Calculated properties

Q: What does DFT (r2SCAN) give for a Ga atom (bonded to 4 O; 3.15 Å from the defect) at interstitial H (charge +1; as a hydroxyl; nearest metals Ga at 2.4 Å, Ga at 2.5 Å, Zn at 2.9 Å, Zn at 3.1 Å and Ga at 3.2 Å) in a-InGaZnO₄ (low density, 5.24 g/cc) (remark: such values missed their lab check; a learned potential made the glass)?
A: The ⁷¹Ga NMR quadrupolar coupling parameter C_Q is 9.6 MHz and the ηQ is 0.67.

Task: estimate the HSE06 on r2SCAN geometries result for a Ga atom (bonded to 4 O; 3.96 Å from the defect) at an O vacancy holding one H (charge -1; as H on metal; the missing O was bonded to 3 Ga; nearest metals Ga at 1.6 Å, Ga at 1.9 Å, Ga at 2.4 Å, Ga at 3.2 Å and Ga at 3.5 Å) in non-crystalline Ga₂O₃ (remark: such values missed their lab check; a learned potential made the glass; metals trap two of the electrons, and in HSE06 such forms are almost never as stable as charge +1).
Answer: ⁷¹Ga NMR quadrupolar coupling parameter C_Q -13.3 MHz